When C8Si7Ti (Cm) is calculated with r2SCAN, the unit-cell edge length a is 21.12 Å, the unit cell dimension b is 3.103 Å and the length of lattice vector c is 5.388 Å.

When SnTe5Tl2 (Fmmm) is calculated with PBEsol (remark: doubtful: the k-mesh, or the interpolation on it, may be too coarse), the unit-cell edge length a is 11.57 Å and the unit cell dimension b is 11.69 Å.